According to r²SCAN on r²SCAN+rVV10 geometries, a surface N atom (bonded to 2 Si, and to Si of the adsorbate; level with the adsorbate-free surface's top heavy atom) beside reacted SiH2Cl2 (split into ClH2Si (on N) and Cl (on Si)) on bare β-Si<sub>3</sub>N<sub>4</sub> (10-10) surface (areal coverage of 0.76 per square nanometer) (remark: other products may be lower) has a ground-state partial charge on N from Bader analysis of -2.30 e and a final-state Bader charge of N, including the core-hole charge of -1.73 e. According to DFT-r2SCAN, dimolybdenum carbide (Mo<sub>2</sub>C) [No. 60] (ζ-Fe<sub>2</sub>N type, a < c < b, (100)[001] shear, other stresses relaxed) has a τ<sub>true</sub> at shear strain γ = 1.4% of 2.48 GPa, a τ<sub>true</sub> at shear strain γ = 3.5% of 6.14 GPa, a τ<sub>true</sub> at shear strain γ = 7% of 11.8 GPa, a τ<sub>true</sub> at shear strain γ = 10.5% of 16.6 GPa, a τ<sub>true</sub> at shear strain γ = 14% of 20.0 GPa and a τ<sub>true</sub> at shear strain γ = 15.8% of 20.8 GPa. According to DFT-r2SCAN, sulfur-doped c-BN (F-43m) (S on 3.12% of N sites, 2.7×10²¹ S atoms per cm³) (neutral dopants in a periodic supercell, undoped r2SCAN lattice parameters) (remark: not checked against measurements) has a change in Fermi level penetration into the conduction band caused by the spin–orbit interaction (undoped host, rigid-band model, matched electron concentration) of 0.000 eV. According to HISS, a non-defective Al-O bond near the Al<sub>2</sub>O<sub>3</sub>-on-In<sub>0.5</sub>Ga<sub>0.5</sub>As(110) interface (1.8 Å into the amorphous Al2O3 from interface 1, the upper (110) face of In0.5Ga0.5As against Al2O3, total charge 0, reaction: Al-O + H2 → Al-H + H-O) (remark: one path at one site in one model; may include a change elsewhere in the stack; not checked against measurements) has an initial-state energy, E<sub>IS</sub>, with the lone neutral site and H<sub>2</sub> in the gas phase as the energy zero of 0.32 eV, a saddle-point energy relative to the neutral site and H<sub>2</sub> at infinite separation of 1.04 eV and an E<sub>FS</sub> − E(site⁰) − E(H<sub>2</sub>, gas) of 0.85 eV. At the HSE06 on r²SCAN geometries level, a Ga atom (bonded to 4 O; 3.75 Å from the defect) at interstitial H (charge -1; as H on metal; nearest metals In at 1.7 Å, In at 3.0 Å, Ga at 3.1 Å, Ga at 3.3 Å and Ga at 3.6 Å) in amorphous In-Ga-Zn-O (In:Ga:Zn = 2:3:1) (remark: such values missed their lab check; a learned potential made the glass; usually not the lowest form at this charge) shows a quadrupole interaction constant C_Q of the ⁷¹Ga nucleus of 22.7 MHz. According to optB88-vdW//rev-vdW-DF2, the reaction MoHCp(CO)3* → MoHCp(CO)2* + CO* on Mo(110) precovered with 1.7 (Cp) per nm² (cell cross-section 1.75 nm^2) (remark: the same calculation in rev-vdW-DF2 missed its lab check on clean surfaces' barriers; an earlier saddle may be higher) has an energy of the activated complex relative to the reactant in the gas phase of -5.30 eV. At the RPBE on r²SCAN geometries level, Re_Pd substitutional defect in amorphous Pd<sub>80</sub>Si<sub>20</sub> (mean value over the sites sampled) (remark: not checked against measurements; a learned potential made the glass) shows a ΔE<sub>sub</sub>, reference: bulk Re, bulk Pd of 1.89 eV. According to ωB97X-D3(BJ), the gas-phase abstraction Rh(MeCp)(chd) + O → Rh(cyclo[CH2CHCHCHCHCH])(MeCp) + OH (chd: 1,3-cyclohexadiene) has an entropy of activation at 298 K and 1 bar relative to the separated reactants on the triplet path of -132.8 J/(mol K) and a zero-point energy contribution to the activation enthalpy relative to the separated reactants on the triplet pathway of -10.4 kJ/mol. According to ωB97M-V/SMD//B3LYP-D4 with 12 explicit outer waters, [Hf(C<sub>6</sub>H<sub>6</sub>NO<sub>6</sub>)(OH)(H<sub>2</sub>O)<sub>3</sub>] in aqueous solution (dodecahedral, singlet, ligand bound by 1 amine N and 3 carboxyl O; ligand, in any protonation state: nitrilotriacetate) has a total charge on the outer waters from IAO population analysis of 0.09 e. According to ωB97M-V/SMD//B3LYP-D4, the cleavage of the Si–O bond by aqueous OH⁻ in the SiF<sub>3</sub>-OSi(OH)<sub>3</sub> cluster model of SiO<sub>2</sub> (2 extra explicit H2O, [etchant] = 1 M, associative pathway) (remark: this method missed its lab check) has a gas-phase electronic contribution to ΔG‡ at 25 °C of 102.2 kJ/mol, a continuum solvation component of the Gibbs free energy barrier at 25 °C of -28.0 kJ/mol, a ΔZPE term of the free-energy barrier ΔG‡ at 25 °C of -8.7 kJ/mol, a thermal enthalpy component of the free energy barrier at 25 °C of -6.2 kJ/mol and an entropy term (-TΔS) of the free energy barrier at 25 °C of 14.5 kJ/mol. At the DFT-r2SCAN level, Ti diffusion in fcc Cu along the Σ3 (111) symmetric tilt grain boundary with tilt axis [1-10] (remark: this method missed its lab check) shows a sum of migration energy along [1-10] and any defect formation energy of 1.83 eV, a sum of migration energy along [11-2] and any defect formation energy of 1.83 eV, a change in diffusion activation energy from bulk to boundary (direction of lowest activation energy) of -0.04 eV and an E<sub>a</sub>,gb(min) − E<sub>a</sub>,bulk + ΔE<sub>seg</sub> of -0.03 eV. According to DFT-HSE06, F on O's site next to Zr on Al's site in α-Al2O3 [R-3c] (charge -1, spin 1/2, about C1 symmetry, nucleus: O with 3 Al at 1.81 to 1.98 Å and 1 Zr at 2.15 Å, 2.15 Å from the atom with the most spin) has a ¹⁷O principal hyperfine coupling constant (smallest in magnitude) of -0.07 MHz, a principal component of A(¹⁷O) with the second-largest magnitude of 0.59 MHz, a ¹⁷O principal hyperfine coupling constant (largest in magnitude) of -17.3 MHz and a core spin-polarisation contribution to A<sub>iso</sub>(¹⁷O) of 3.23 MHz.